First-principles data

At the HSE level, a neutral Ti antisite on the Co site in hexagonal TiCoSn in #194 (36-atom simulation cell, with respect to the elemental phases) (remark: doubtful: it includes the strain energy of another functional's geometry) shows an E_form of -0.13 eV.
According to r2SCAN+rVV10, a neutral Pd interstitial in Hf2PdNi3Al2 in P3m1 (32-atom cell, from the pure elements) has an E_form of 0.22 eV.
According to GGA-PBEsol, a neutral missing Mg atom (site 2 of 2) in tetragonal Mg₂YSi₂ in #123 (30-atom simulation cell, with respect to the elemental phases) has an E_form of 0.68 eV.
According to GGA-PBEsol, a neutral P vacancy (site 2 of 2) in In5P2Sb3 in Cm (40-atom cell, from the pure elements) (remark: doubtful) has an E_form of 1.88 eV.
According to LDA, a neutral S antisite on the Se site (next to 4 Zn) in monoclinic Cd₂Zn₃S₂Se₃ in #8 (30-atom simulation cell, with respect to the elemental phases) (remark: doubtful: it includes the strain energy of another functional's geometry) has an E_form of -0.29 eV.
According to LDA, a neutral Ge antisite on the Ga site in cubic PtGaGe in #216 (24-atom simulation cell, with respect to the elemental phases) (remark: doubtful: it includes the strain energy of another functional's geometry) has an E_form of 0.29 eV.
At the r²SCAN level, a neutral Ta vacancy (site 1 of 2) in NaBa2Ta3O9 in P-3m1 (30-atom cell, from the pure elements) shows an E_form of 5.25 eV.
According to MS1, a neutral Pt vacancy in SnPtSe4 in P-3m1 (48-atom cell, from the pure elements) (remark: doubtful: it includes the strain energy of another functional's geometry) has an E_form of 3.17 eV.
At the MACE-MPA-0 (machine-learned potential) level, neutral H at an interstitial site in monoclinic Ca₆S₅ in #12 (supercell of 33 atoms, under sulfur-rich conditions) shows an E_form of -0.90 eV.
According to MS-PBEl, a neutral Ag vacancy (next to 9 Ag and 3 Cu) in Ag2Cu2Al3 in R3m (28-atom cell, from the pure elements) (remark: doubtful: it includes the strain energy of another functional's geometry) has an E_form of 0.89 eV.
According to PET-OMAD-S (machine-learned potential), a neutral missing Al atom in tetragonal Sc₂Ga₂Al in #127 (30-atom simulation cell, with respect to the elemental phases) has an E_form of 1.92 eV.
At the vdW-DF2 level, a neutral Mo vacancy in Mo3Zn in Pm-3n (32-atom cell, Mo-rich) (remark: doubtful: it includes the strain energy of another functional's geometry) shows an E_form of 1.50 eV.
According to TM, a neutral Zr vacancy in ZrNbZn6 in P4/mmm (32-atom cell, from the pure elements) (remark: doubtful: it includes the strain energy of another functional's geometry) has an E_form of 3.42 eV.
According to HSE, a neutral missing Te atom (site 1 of 4) in trigonal W₂MoSe₂Te₄ in #156 (36-atom simulation cell, with respect to the elemental phases) (remark: doubtful: it includes the strain energy of another functional's geometry) has an E_form of 2.67 eV.
According to PET-OMAD-S+D3(BJ) (machine-learned potential), a neutral S vacancy (site 2 of 2) in In6TeS2Se3 in Cm (36-atom cell, from the pure elements) has an E_form of 2.45 eV.
At the PET-MAD-S 1.6 (machine-learned potential) level, a neutral Mg antisite on the Cd site in trigonal MgCdZn₂Se₄ in #156 (32-atom simulation cell, with respect to the elemental phases) shows an E_form of -1.48 eV.